DFT results

r2SCAN gives Au2In in Cmc2_1 an unscreened plasma energy of the conduction electrons of 6.72 eV, a minimum Drude plasma frequency over polarization directions of 5.88 eV, a first (lowest) plasmon energy of 9.68 eV, a −Re(ε)/Im(ε) at a wavelength of 633 nm of 1.1, a solar-weighted absorptance of an optically thick sample of 23 % and a T_vis of a 10 nm film of 20 %.
r2SCAN gives Ca4ZrPd5 in P4/mmm an unscreened plasma energy of the conduction electrons of 3.90 eV, a minimum Drude plasma frequency over polarization directions of 2.42 eV, a first (lowest) plasmon energy of 10.14 eV, a −Re(ε)/Im(ε) at a wavelength of 633 nm of 1.1, a solar-weighted absorptance of an optically thick sample of 34 % and a T_vis of a 10 nm film of 45 %.
r2SCAN gives PtAg5 in Cm an unscreened plasma energy of the conduction electrons of 7.00 eV, a minimum Drude plasma frequency over polarization directions of 6.63 eV, a −Re(ε)/Im(ε) at a wavelength of 633 nm of 0.81, a solar-weighted absorptance of an optically thick sample of 28 %, a T_vis of a 10 nm film of 34 % and a hyperbolic spectral bandwidth Δ(ħω) of 0.00 eV.
r2SCAN predicts that Y2TiIr4Si3 in P-4m2 has an unscreened plasma energy of the conduction electrons of 2.98 eV, a minimum Drude plasma frequency over polarization directions of 2.09 eV, a first (lowest) plasmon energy of 19.07 eV, a solar-weighted absorptance of an optically thick sample of 51 %, a T_vis of a 10 nm film of 28 % and a hyperbolic spectral bandwidth Δ(ħω) of 0.00 eV.
r2SCAN gives Ag3Zn8Ga2 in R-3m an unscreened plasma energy of the conduction electrons of 6.06 eV, a minimum Drude plasma frequency over polarization directions of 5.57 eV, a first (lowest) plasmon energy of 11.54 eV, a −Re(ε)/Im(ε) at a wavelength of 633 nm of 0.80, a solar-weighted absorptance of an optically thick sample of 22 % and a T_vis of a 10 nm film of 14 %.
r2SCAN gives HfNiAl2 in Cmcm an unscreened plasma energy of the conduction electrons of 3.63 eV, a minimum Drude plasma frequency over polarization directions of 3.30 eV, a first (lowest) plasmon energy of 17.47 eV, a solar-weighted absorptance of an optically thick sample of 45 %, a T_vis of a 10 nm film of 22 % and a hyperbolic spectral bandwidth Δ(ħω) of 0.00 eV.
r2SCAN gives Mo5Ge3 in I4/mcm an unscreened plasma energy of the conduction electrons of 3.17 eV, a minimum Drude plasma frequency over polarization directions of 3.02 eV, a first (lowest) plasmon energy of 22.44 eV, a solar-weighted absorptance of an optically thick sample of 38 %, a T_vis of a 10 nm film of 16 % and a hyperbolic spectral bandwidth Δ(ħω) of 0.00 eV.
r2SCAN predicts that BaScOsO6 in P312 has an unscreened plasma energy of the conduction electrons of 0.55 eV, a minimum Drude plasma frequency over polarization directions of 0.50 eV, a first (lowest) plasmon energy of 4.08 eV, a width Δ(ħω) of the transparency band above the plasmon of 0.32 eV, a solar-weighted absorptance of an optically thick sample of 80 % and a T_vis of a 10 nm film of 76 %.